According to DFT-PBEsol, copper interfacial diffusion at the coincidence-lattice interface of Ru(0001) against N-terminated TiN(111) (matched at 16:13 surface cells, rotated by 13.9°, TiN strained by 0.3% and 0.3%) (remark: the same calculation in r2SCAN missed its lab check; an idealized interface; not relaxed in its magnetic state) has a Cu_Ru–V_Ru pair migration barrier along [2-1-10] of 2.48 eV and a Cu_Ru–V_Ru pair migration barrier along [01-10] of 2.48 eV.